otherwise Br-passivated Si(001)-2×1 surface, reaction SiH2Cl2(g) → SiH2Cl* + Cl* (dissociative adsorption) at the two atoms of one dimer (bare Si and bare Si), A = 2.36 nm² per surface cell
functional: transition-state theory on HSE06-D3(BJ)//r2SCAN+rVV10 with a CCSD(T) cluster correction
remark: r2SCAN+rVV10 missed its lab check on barriers
log10 of the gas-surface reaction rate in s⁻¹ per free site at a reactant gas pressure of 1 Torr and 400 °C: 3.8
log10 of the gas-surface reaction rate in s⁻¹ per free site at a reactant gas pressure of 1 Torr and 600 °C: 3.3
log10 of the gas-surface reaction rate in s⁻¹ per free site at a reactant gas pressure of 1 Torr and 800 °C: 3.0
log10 of the gas-surface reaction rate in s⁻¹ per free site at a reactant gas pressure of 1 Torr and 1000 °C: 2.8
log10 of the surface reaction rate constant in s⁻¹, starting from the adsorbed state, at 400 °C: 10.5
log10 of the surface reaction rate constant in s⁻¹, starting from the adsorbed state, at 600 °C: 11.0

amorphous SiO2 with 4.1 OH per nm², etch step (*O)2Si(OH)2 + HCl(g) → (*O)SiCl(OH)2 + *OH (HCl breaking the Si-O back bond), at a site where one Si atom starts bonded to O at 1.60, O at 1.63, O at 1.64, O at 1.64 Å, 1.45 nm² cell
functional: transition-state theory on rev-vdW-DF2//r2SCAN+rVV10
remark: r2SCAN+rVV10 missed its lab check on barriers; one patch of a glass that a learned potential made; one site of one small amorphous model; the surface is metastable, as it has a lower form
log10 of the rate of passing over the activation barrier in s⁻¹ per available site, gas reactant at 1 Torr, 25 °C: -17.1
log10 of the rate of passing over the activation barrier in s⁻¹ per available site, gas reactant at 1 Torr, 250 °C: -8.7
log10 of the rate of passing over the activation barrier in s⁻¹ per available site, gas reactant at 1 Torr, 600 °C: -4.2
log10 of the surface reaction rate constant in s⁻¹ at 25 °C, from the adsorbed state: -12.1
log10 of the surface reaction rate constant in s⁻¹ at 250 °C, from the adsorbed state: -1.9
log10 of the surface reaction rate constant in s⁻¹ at 600 °C, from the adsorbed state: 3.4